* (111) surface of silicon with one H atop every top-layer Si atom, etch step (*Si)2SiI2 + I(g) → (*Si)SiI3 + *Si• (I• breaking the Si-Si back bond; once the site has reacted with 1 HI), 1.15 nm² surface cell: r²SCAN+rVV10 (remark: not checked against measurements; without the halogen atom's spin-orbit coupling) adsorption energy before reaction (negative if bound) -0.64 eV
* α-quartz SiO2(10-10) with 7.6 vicinal silanols per nm², reaction O-H* + WF6 → O-WF5* + HF (first ligand exchange), 1.31 nm² cell: ωB97M-V//r²SCAN+rVV10 (remark: not checked against measurements) adsorption energy before reaction (negative if bound) -0.36 eV, reaction energy (from the separated reactants to the separated products) 0.12 eV, reaction energy (from the separated reactants to the adsorbed products, before desorption) 0.14 eV, desorption energy of the gaseous product -0.03 eV
* Ge(110), with one H on each top Ge atom, etch step (*Ge)(*GeH)2Ge(OCH3) + HF(g) → (*Ge)(*GeH)GeF(OCH3) + *GeH2 (HF breaking the Ge-Ge chain bond), 1.36 nm² cell: RPBE//r²SCAN+rVV10 (remark: not checked against measurements) adsorption energy before reaction (negative if bound) -0.19 eV, reaction energy (from the separated reactants to the product) 1.19 eV, reaction energy (from the separated reactants to the product, at the best site found) 1.12 eV
* bare zinc-blende ZnS(110), etch step CH3Cl(g) → CH3 (on 1 S) + Cl (on 1 Zn) (CH3Cl breaking its C-Cl bond), 1.22 nm² cell: rev-vdW-DF2//r²SCAN+rVV10 (remark: not checked against measurements) adsorption energy before reaction (negative if bound) -0.49 eV, reaction energy (from the separated reactants to the product) -0.51 eV
* fluorinated (-111) facet of m-HfO$_2$ carrying 18.3 F per square nanometre, etch step HBr(g) → Br (on 1 Hf) + H (on 1 O), with the surface's Hf-F and Hf-F formed, and O-Hf and Hf-F parted (HBr splitting its H-Br bond, starting over Hf and O), 1.31 nm² surface cell: HSE06-D3(BJ)//r²SCAN+rVV10 (remark: not checked against measurements; the surface is metastable, as it has a lower form) adsorption energy before reaction (negative if bound) -0.38 eV, reaction energy (from the separated reactants to the product) 0.59 eV
* hydrogen-terminated diamond(100) (2×1), a single H on every dimer atom, etch step (*C)2(*CH)CH + H(g) → (*C)(*CH)CH2 + *C• (H• breaking the C-C back bond), 1.01 nm² surface cell: ωB97M-V//r²SCAN+rVV10 with a CCSD(T) cluster correction (remark: not checked against measurements) adsorption energy before reaction (negative if bound) 0.03 eV, reaction energy (from the separated reactants to the product) 0.78 eV
* H-terminated Si$_{0.5}$Ge$_{0.5}$(100)-(2×1) with one H per dimer atom, etch step (*Ge)2(*SiH)Ge• + HBr(g) → (*Ge)2(*SiH)GeBr + H(g) (the dangling bond taking Br from HBr), 1.22 nm² surface cell: HSE06-D3(BJ)//r²SCAN+rVV10 with a CCSD(T) cluster correction (remark: not checked against measurements; one random arrangement of the alloy) adsorption energy before reaction (negative if bound) -0.17 eV, reaction energy (from the separated reactants to the separated products) 0.59 eV, reaction energy (from the separated reactants to the adsorbed products, before desorption) 0.58 eV, desorption energy of the gaseous product 0.01 eV
* β-Si$_3$N$_4$(0001) with NH$_2$ at 6.0 × 10¹⁴ cm⁻² and NH at 6.0 × 10¹⁴ cm⁻², reaction N-Al(NH2)(OiPr)* + NH3 → N-Al(NH2)2* + iPrOH (co-reactant's ligand exchange; following N-H* + AlMe2(OiPr) → N-AlMe(OiPr)* + CH4 and then N-AlMe(OiPr)* + NH3 → N-Al(NH2)(OiPr)* + CH4; the grafted Al is bonded to one N and two NH2 of the surface), 1.50 nm² supercell: r²SCAN+rVV10 (remark: not checked against measurements; includes a rearrangement of the surface; other bonds change too) adsorption energy before reaction (negative if bound) -0.55 eV